Computed values

At the transition-state theory on r2SCAN+rVV10 level, RuO4 adsorbed on amorphous SiO2 with 4.1 Si-CH3 per nm² (1.45 nm² cell) (remark: not checked against measurements; a lower, reacted state exists; one patch of a glass that a learned potential made; the slab may have a lower form) shows an activation energy for molecular desorption from the Arrhenius equation at 250 °C of 0.44 eV, a log10 of the pre-exponential for desorption of the adsorbed molecule without reaction, in s⁻¹, at 250 °C of 15.2, a log10 k$_{des}$ (k$_{des}$ in s⁻¹) for desorption of the intact molecule at 150 °C of 10.0, a log10 k$_{des}$ (k$_{des}$ in s⁻¹) for desorption of the intact molecule at 250 °C of 11.0, a log10 k$_{des}$ (k$_{des}$ in s⁻¹) for desorption of the intact molecule at 350 °C of 11.7 and a log10 k$_{des}$ (k$_{des}$ in s⁻¹) for desorption of the intact molecule at 450 °C of 12.1.
At the HISS level, a Si vacancy near the heterointerface of Si$_{0.75}$Ge$_{0.25}$ coherently grown on Si(001) (4.8 Å into Si from interface 1, 4-fold Si-coordinated site) (remark: one site in one model; shallow levels aren't counted) shows a lowest-energy charge state with the Fermi level at the Si$_{0.75}$Ge$_{0.25}$ valence band edge of 1 e and a stable defect charge state at E$_{F}$ = E$_{C}$ of Si$_{0.75}$Ge$_{0.25}$ of -2 e.
According to r2SCAN meta-GGA, a Ga atom (bonded to 4 O; 3.35 Å from the defect) at interstitial H (charge +1; as a hydroxyl; nearest metals Ga at 2.4 Å, Zn at 2.5 Å, Zn at 2.7 Å, Zn at 2.7 Å and Zn at 3.2 Å) in low-density non-crystalline InGaZnO$_{4}$ (mass density 4.75 g/cm³) (remark: such values missed their lab check; a learned potential made the glass) has a ⁷¹Ga NMR quadrupolar coupling parameter C_Q of 27.5 MHz and an EFG asymmetry parameter η of 0.71.
According to r2SCAN + T-matrix and Boltzmann transport, gold at a substitutional site in diamond cubic Si ([defect] = 1×10²⁰ cm⁻³, q = -1, ignoring scattering from mobile carriers) (remark: this method missed its lab check on dopants that give free carriers; rough, as its electronic state depends on the k-points; sensitive to a small gap between the defect's levels) has a lattice thermal conductivity κ$_{L}$ at 300 K for a boundary mean free path of 20 nm of 11.8 W/(m·K), a lattice thermal conductivity κ$_{L}$ at 300 K for a boundary mean free path of 100 nm of 20.0 W/(m·K) and a lattice thermal conductivity κ$_{L}$ at 300 K for a boundary mean free path of 1000 nm of 26.1 W/(m·K).
At the r2SCAN+rVV10//rev-vdW-DF2 level, the NiCl$_{2}$ adsorbate on the Al/Ni-terminated NiAl(110) facet (remark: the same calculation in rev-vdW-DF2 missed its lab check on binding energies) shows a ΔG of adsorption at 200 °C and a pressure of 10 Pa, harmonic adsorbate model of -1.50 eV, a ΔG of adsorption at 300 °C and a pressure of 10 Pa, harmonic adsorbate model of -1.24 eV and a ΔG of adsorption at 400 °C and a pressure of 10 Pa, harmonic adsorbate model of -0.99 eV.
At the HSE06 hybrid DFT level, a lithium-for-titanium substitution in anatase TiO$_{2}$ (remark: this charge state isn't settled) shows a d$_{NN}$(Li–O) at q = +2 of 1.78 Å, a Li off-site displacement, q = +2 of 0.51 Å, a d$_{NN}$(Li–O) at q = +1 of 1.77 Å, a Li off-site displacement, q = +1 of 0.49 Å, a d$_{NN}$(Li–O) at q = 0 of 1.85 Å and a Li off-site displacement, q = 0 of 0.52 Å.
According to TASK, nitrogen vacancy (V_N) in the vicinity of the Si$_{4}$O$_{5}$N$_{2}$/Si(001) interface (4.1 Å deep in the a-Si$_{4}$O$_{5}$N$_{2}$ layer measured from interface 1, bonded to 3 Si) (remark: one site in one model; the defect moves or rebonds away from this site; includes a wider rearrangement of the stack; the same calculation in HSE06 missed its lab check) has an E$_{t}$ − E$_{v}$ (+1/-1), Si of 0.94 eV.
According to HSE06 on r2SCAN geometries, an H atom (neighbours Zn at 1.80 Å (which has 3 O), Zn at 1.83 Å (4 O); nearest O at 2.32 and 2.42 Å) with the most spin in its sphere at interstitial H (charge 0; as H on metal; nearest metals Zn at 1.8 Å, Zn at 1.8 Å, Ga at 2.5 Å, Zn at 2.9 Å and Zn at 3.0 Å) in amorphous In-Ga-Zn oxide (In:Ga:Zn = 1:1:2) (remark: a learned potential made the glass; the structure isn't a minimum in HSE06; this form is never the stable one in HSE06) has a s-projected atomic spin population (PAW sphere) of 0.236 electrons.